First-principles data

An In atom (neighbours O at 2.07, 2.08, 2.09, 2.10 and 2.59 Å; nearest metal Ga at 3.14 Å; 2.73 Å from the defect) at interstitial H (charge +1; as a hydroxyl; nearest metals Ga at 2.3 Å, Ga at 2.7 Å, In at 2.7 Å, Ga at 2.8 Å and Ga at 2.9 Å) in amorphous In-Ga-O with In:Ga = 1:2 was studied in LAK on r2SCAN geometries (remark: such values missed their lab check, which had only other elements; a learned potential made the glass; includes a lasting rearrangement of the glass; the sign means little, as η is near 1), where its QCC C_Q for In-115 equals -201 MHz and its EFG asymmetry parameter η equals 0.94.